AlPd₂Sn (space group #14), -2.4% uniaxial strain along [001], other dimensions held by PBEsol → uniaxial stress, positive in tension -4.907 GPa
Au₂HgS₂Se₂Si (space group #42) by r2SCAN (remark: doubtful: the gap is so narrow that the bands may be crossed or inverted) → calculated smallest direct gap 0.045 eV
SSe₃SiSn₂ (space group #9) by HSE06 → volume 29.5 Å³ per atom
Co₅Mn₃Pt₂ (space group #156) by r2SCAN (remark: doubtful) → density of states within about 0.2 eV of the Fermi level 0.704 states/eV per atom, largest spin moment on one atom 3.527 μB
Ti6C3N2 (space group C2/m) by WC → calculated band gap 0.00 eV
Fe₂Pb (space group #164) by PET-OMat-S (machine-learned potential) → elastic constant C44 5.34 GPa, Poisson's ratio (Hill average) 0.447, longitudinal speed of sound in a polycrystal 3.150 km/s, transverse speed of sound in a polycrystal 0.974 km/s, elastic Debye temperature 130.9 K
LuOF (space group R-3m) by PBEsol+SOC → calculated smallest direct gap 4.962 eV
Co3N (space group P6322), spins alternating (0001) planes by v2-sregTM → net magnetic moment 0.00 μB per atom
Co₅Si₃U (space group #123), +0.75% biaxial strain in the (001) plane by HISS → net magnetic moment 0.98 μB per atom
AgIn₂NaS₄ (space group #121) by HSE06 → volume 25.6 Å³ per atom
AgBiCuK₄Sb (space group #8), +1.5% uniaxial strain along [001] by r2SCAN → mean electron effective mass 0.32 electron masses
Al₂As₃In₂N (space group #65) by PBEsol → reflectance at 589 nm 49.95 %, refractive index at 589 nm 3.645, refractive index at 193 nm 0.994, extinction coefficient at 193 nm 2.472